Simulation summary

Compound  Space group  Method  Result
cubic ScRhPdBi  F-43m, cubic  r²SCAN  absorption of a small sphere in water (400 to 700 nm) 15 μm²/μm³; absorption of a small sphere in water (700 to 1350 nm) 7.3 μm²/μm³
cubic Cs3Pb4Cl12  Im-3, cubic  r2SCAN+rVV10  mean interband ε2 from 800 to 2500 nm 0.10
ScTiSn  P4/nmm  r²SCAN  plasma frequency 2.19 eV; rms Fermi velocity 2.47 ×10⁵ m/s; resistivity times mean free path 28.6 ×10⁻¹⁶ Ω m²; lowest plasma frequency 1.21 eV; highest plasma frequency 2.55 eV; resistivity times mean free path along best axis 21.9 ×10⁻¹⁶ Ω m²
triclinic La2Tc2O9  P-1, triclinic  r2SCAN shifted to the HSE06 gap  refractive index at 589 nm (at 35° from a) 1.45; refractive index at 589 nm (at 42° from b) 2.20; refractive index at 589 nm (at 29° from c) 2.43